* TaTi3Si4 (space group Pmmm): PET-MAD-S 1.6 (machine-learned potential) E_form -0.5 eV per atom
* Pb4HgS4Se (space group Cm): GGA-PBE E_form -0.5 eV per atom
* LaLuAl2O6 (space group Imm2): PBEsol+D3(BJ) (remark: doubtful: it includes the strain energy of another functional's geometry) E_form -3.4 eV per atom
* Na6SiWO8 (space group P2): r²SCAN (remark: doubtful: it includes the strain energy of another functional's geometry) E_form -2.2 eV per atom
* Bi2In2Se3Te3 (space group Cm): LDA (remark: doubtful: it includes the strain energy of another functional's geometry) E_form -0.2 eV per atom
* Cd2ZnTe3 (space group Cm), chemically ordered, Cm: GGA-PBEsol E_form -0.4 eV per atom
* Ir2Ni6GeSi3 (space group Pm): vdW-DF-C09 (remark: doubtful: it includes the strain energy of another functional's geometry) E_form -0.5 eV per atom
* Sc2Ge2Se5 (space group P-3m1): RPBE (remark: doubtful: it includes the strain energy of another functional's geometry) E_form -0.9 eV per atom
* PbSi7 (space group Cm): GGA-PBE (remark: doubtful: it includes the strain energy of another functional's geometry) E_form 0.2 eV per atom
* TiWO5 (space group Amm2): GGA-PBE (remark: doubtful: it includes the strain energy of another functional's geometry) E_form -2.5 eV per atom
* BiSb (space group P63mc): AM05 E_form 0.1 eV per atom
* InAl2P3 (space group R3): PET-MAD-S 1.6 (machine-learned potential) E_form -0.6 eV per atom
* LiSbSeTe (space group P3m1): GGA-PBE E_form -0.5 eV per atom
* Ag2Ga2SeS3 (space group P1), 58% unlike-species pairs, P1 ordering: LDA (remark: doubtful: it includes the strain energy of another functional's geometry) E_form -0.5 eV per atom
* Sn3S2Se (space group P-3m1): GGA-PBEsol E_form -0.5 eV per atom
* RuRhAl2 (space group Fm-3m): MACE-MPA-0 (machine-learned potential) E_form -0.9 eV per atom
* TiMoSi4 (space group P2/c): GGA-PBEsol E_form -0.6 eV per atom
* SnGe (space group P63mc): LDA E_form 0.0 eV per atom
* HfZrTaNbS8 (space group P2/m): PBE+D3(BJ) E_form -1.4 eV per atom
* Ag3Bi2PS6 (space group P-3m1): MACE-MPA-0 (machine-learned potential) E_form -0.1 eV per atom
* Na4MgAu (space group I422): MS2 (remark: doubtful: it includes the strain energy of another functional's geometry) E_form -0.1 eV per atom
* tetragonal tungsten trioxide (space group P4/nmm): GGA-PBEsol E_form -2.2 eV per atom; vs measured: WO3 (monoclinic, P21/c): formation enthalpy = -842.7 kJ/mol (298 K)
* Ta3AlC2 (space group P63/mmc): LDA (remark: doubtful: it includes the strain energy of another functional's geometry) E_form -0.6 eV per atom
* Sn2SSe (space group Amm2): rev-vdW-DF2 E_form -0.5 eV per atom